Simulation summary

With r²SCAN, we obtain for PaMnSi2 (P21/m) an energy relative to competing phases of 32 meV atom⁻¹.

With r²SCAN, we obtain for RbK₂Au₇ (Cmmm, no. 65) a calculated band gap Eg of 0.00 eV.

Calculations on CaFe2O4 (Fd-3m) with r²SCAN yield a volume of 12.1 Å3/atom.

Calculations on LiZnSbO4 (Imma) with r²SCAN yield a magnetization M of 0.00 Bohr magnetons per atom.

With r²SCAN, we obtain for V₂GaN (P6₃/mmc, no. 194) a shear elastic modulus of 106 GPa and a modulus of elasticity in tension of 265 GPa.

With r2SCAN+U+rVV10, we obtain for RaVHO₂ (P4/mmm, no. 123) a volume of 13.1 Å3/atom.

Calculations on TlInBr₂ (Pmmn, no. 59) with r²SCAN yield a high-frequency dielectric constant ε∞ (r2SCAN) of 6.17.

Calculations on BaSc2O4 (P21/m) with GGA-PBE yield a mass per unit volume of 4.40 g/cc, an energy relative to competing phases of 9 meV atom⁻¹ and a cohesive energy per atom of 6.52 eV atom⁻¹.